First-principles data

[PET-MAD-S 1.6 (machine-learned potential)] (010)-oriented Hf2SiSn surface (P2_1/m), 7.8 Å film: surface energy = 1.57 J/m²
[DFT (PBEsol)] PbSb2O6-type CaSb2O6 (P-31m), (11-20) surface, 10.5 Å film: surface energy = 1.35 J/m²
[DFT (PBEsol)] SrMgCuSb2 (P3m1), (11-20) surface, 6.7 Å film: surface energy = 0.50 J/m²
[r²SCAN+rVV10] (100)-oriented MoRuAl4 surface (Cmmm), 4.5 Å film (remark: doubtful: it includes the strain energy of another functional's geometry): surface energy = 1.98 J/m²
[DFT (PBEsol)] (11-20)-oriented InAlN2 surface (P3m1), 8.3 Å film: surface energy = 1.51 J/m²
[DFT (PBE)] (11-20)-oriented PbCdTe2 surface (R-3m), 6.6 Å film (remark: doubtful: it includes the strain energy of another functional's geometry): surface energy = 0.31 J/m²
[DFT-LDA] L10 CoPt (P4/mmm), (101) surface, 10.9 Å film (remark: doubtful: it includes the strain energy of another functional's geometry): surface energy = 2.28 J/m²
[PET-MAD-S 1.6 (machine-learned potential)] (100)-oriented PtPdGeSi surface (Pmn2_1), 3.6 Å film: surface energy = 1.05 J/m²
[DFT (PBE)] (100)-oriented AlCu surface (C2/m), 12.9 Å film: surface energy = 0.80 J/m²
[DFT (PBEsol)] (100)-oriented Ti2SiGe surface (C2/m), 4.3 Å film: surface energy = 1.13 J/m²
[DFT (PBE)] (100)-oriented LiCu3 surface (I4/mmm), 3.6 Å film: surface energy = 1.03 J/m²
[DFT (PBE)] (100)-oriented Cu2AlN2I surface (I-4m2), 3.8 Å film: surface energy = 0.29 J/m²
[PET-OMat-S (machine-learned potential)] CuNi3 (Pm-3m), (111) surface, 6.0 Å film: surface energy = 1.91 J/m²
[SCAN] rock-salt NaF (Fm-3m), (001) surface, 6.9 Å film (remark: doubtful: it includes the strain energy of another functional's geometry): surface energy = 0.40 J/m²
[PET-OMat-S (machine-learned potential)] NbMnB2 (Amm2), (010) surface, 6.4 Å film: surface energy = 3.09 J/m²
[DFT (r2SCAN)] (110)-oriented Cd3SeS2 surface (Cmc2_1), 6.3 Å film: surface energy = 0.41 J/m²